{"formula": "Ga2Te2ClBr", "sg": "Cm", "xc": "rVV10", "remark": "without LO-TO splitting", "highest Γ-point phonon frequency [cm⁻¹]": 348}
{"formula": "orthorhombic germanium(II) sulfide", "sg": "Pnma", "xc": "MS2", "remark": "doubtful", "conduction-band effective mass [m_e]": 0.29}